Calculated properties

DFT-HSE06 gives the (100) CoSn2 surface in I4/mcm (12.6 Å thick layer) a density of electronic states g(E) within roughly 0.2 eV on either side of the Fermi level of 0.469 states/eV per atom.
DFT-PBEsol predicts that the (100) HfTiCu3 surface in P4/nmm (6.3 Å thick layer) has a density of electronic states g(E) within roughly 0.2 eV on either side of the Fermi level of 0.876 states/eV per atom.
vdW-DF3-opt1 predicts that the (11-20) surface of TiNb2Ru3 in P-3m1 (8.8 Å film) (remark: doubtful) has a density of electronic states g(E) within roughly 0.2 eV on either side of the Fermi level of 0.657 states/eV per atom.
DFT-r2SCAN gives the (001) RuZnO4 surface in P2/c (10.0 Å thick layer) a density of electronic states g(E) within roughly 0.2 eV on either side of the Fermi level of 0.504 states/eV per atom.
rVV10 gives a sheet of NbSn2S6 in R-3 (2 layers) a density of electronic states g(E) within roughly 0.2 eV on either side of the Fermi level of 0.242 states/eV per atom.
DFT-HSE06 predicts that the (100) ZrIrSi surface in Pnma (6.5 Å thick layer) has a density of electronic states g(E) within roughly 0.2 eV on either side of the Fermi level of 0.510 states/eV per atom.
DFT-HSE06 predicts that Y2ScGa6 in P6/mmm has a density of electronic states g(E) within roughly 0.2 eV on either side of the Fermi level of 0.369 states/eV per atom.
optB86b-vdW gives a slab model of the (110) surface of Ti3TaNb (slab thickness of about 10 Å, indexed in the ordered cell, Nb atoms nearest the surface replaced with Hf) a density of electronic states g(E) within roughly 0.2 eV on either side of the Fermi level of 1.614 states/eV per atom.
optB86b-vdW gives TiPdNiAu in I-4m2 a density of electronic states g(E) within roughly 0.2 eV on either side of the Fermi level of 0.418 states/eV per atom and a ⟨vF⟩ of 4.271 10⁵ m/s.
DFT-PBEsol gives the (110) surface of Mg3Pd3Ga2 in Cmcm (7.7 Å film) a density of electronic states g(E) within roughly 0.2 eV on either side of the Fermi level of 0.419 states/eV per atom.
DFT-r2SCAN gives CoNi3Cu3 in R3m a density of electronic states g(E) within roughly 0.2 eV on either side of the Fermi level of 0.860 states/eV per atom, a spin polarization around the Fermi energy of -66.57 % and a largest atomic spin magnetic moment of 1.946 μ_B.
r2SCAN+rVV10 gives the (100) surface of LaZnNiGe2 in I-4m2 (8.3 Å film) a density of electronic states g(E) within roughly 0.2 eV on either side of the Fermi level of 0.528 states/eV per atom.
DFT (LDA) predicts that the (001) surface of CeO in Fm-3m (7.4 Å film) has a density of electronic states g(E) within roughly 0.2 eV on either side of the Fermi level of 3.199 states/eV per atom.
DFT-r2SCAN gives a slab model of the (001) surface of TiPd2 (~9 Å thick, outermost Pd replaced by Pt) a density of electronic states g(E) within roughly 0.2 eV on either side of the Fermi level of 1.072 states/eV per atom.
r2SCAN+SOC predicts that the (100) AgAl surface in P4/mmm (12.8 Å thick layer) has a density of electronic states g(E) within roughly 0.2 eV on either side of the Fermi level of 0.305 states/eV per atom.
DFT (LDA) predicts that the (110) ZrTi2C3 surface in I4/mmm (4.4 Å thick layer) has a density of electronic states g(E) within roughly 0.2 eV on either side of the Fermi level of 0.226 states/eV per atom.
DFT-r2SCAN predicts that a slab model of the (100) surface of NiHfAs2 (slab thickness of about 10 Å, indexed in the ordered cell, As atoms nearest the surface replaced with Bi) has a density of electronic states g(E) within roughly 0.2 eV on either side of the Fermi level of 0.610 states/eV per atom.
DFT-r2SCAN gives CoNi3Al3 in Imm2 a density of electronic states g(E) within roughly 0.2 eV on either side of the Fermi level of 0.604 states/eV per atom, a spin polarization around the Fermi energy of -24.66 % and a largest atomic spin magnetic moment of 1.626 μ_B.
HSE12s gives the (100) CaTiIr2Ge surface in I-4m2 (6.0 Å thick layer) a density of electronic states g(E) within roughly 0.2 eV on either side of the Fermi level of 0.373 states/eV per atom.
DFT-r2SCAN predicts that the (100) surface of ScRh2Si in I4/mmm (6.2 Å film) has a density of electronic states g(E) within roughly 0.2 eV on either side of the Fermi level of 0.782 states/eV per atom.
DFT (LDA) gives the (10-10) Ru2Rh surface in P-3m1 (9.3 Å thick layer) a density of electronic states g(E) within roughly 0.2 eV on either side of the Fermi level of 1.428 states/eV per atom.
r2SCAN+D3(BJ) gives the (100) surface of Cu8In in I4/mmm (3.9 Å film) a density of electronic states g(E) within roughly 0.2 eV on either side of the Fermi level of 0.335 states/eV per atom.
DFT-PBEsol gives the (10-10) surface of La3AuAl3Si2 in P-62m (18.7 Å film) a density of electronic states g(E) within roughly 0.2 eV on either side of the Fermi level of 0.512 states/eV per atom.
DFT (LDA) gives the (100) YNiZnSi2 surface in I-4m2 (7.8 Å thick layer) a density of electronic states g(E) within roughly 0.2 eV on either side of the Fermi level of 0.524 states/eV per atom.